HSE06 run on SnGeTe2 (P4/mmm), (110) surface, 12.2 Å film finished: VBM depth below vacuum = 4.33 eV
LDA run on CdI2-type MgI2, 2D form, N = 2 layers finished: VBM depth below vacuum = 6.59 eV
PBE run on indium aluminum phosphide (InAl3P4) (P3m1), (11-20) slab, thickness t = 9.9 Å finished: VBM depth below vacuum = 5.54 eV
PBE0@PBE run on SnSi2 (I-4m2), (100) surface, 6.1 Å film, hydrogen-capped finished: VBM depth below vacuum = 5.27 eV
PBEsol run on In3As2Sb (P3m1), (11-20) slab, thickness t = 8.8 Å finished: VBM depth below vacuum = 4.79 eV
PBEsol run on Ge, (311) slab, slab thickness 5.2 Å, H-passivated finished: VBM depth below vacuum = 5.07 eV
PBE0@PBE run on monoclinic As2Se3 (P21/c), 2D form, N = 3 layers finished: VBM depth below vacuum = 6.19 eV
r2SCAN+D3(BJ) run on tungsten molybdenum selenide (WMoSe4) (Cm), 2D form, 1L finished: VBM depth below vacuum = 5.43 eV